Measurements on bulk AlP (zincblende, F-43m) find a band gap of 2.41 eV (298 K, indirect). With HSE06, we obtain for the (11-20) surface of wurtzite AlP (space group P63mc) (11.7 Å film) a calculated band gap of 2.60 eV.